Computed values

chalcopyrite LiInTe2, neutral antisite Te on the In sublattice (TeIn), supercell size: 32 atoms / LDA (remark: doubtful) / total magnetic moment per cell 0.005 μB / highest spin magnetic moment among all atomic sites 0.002 μB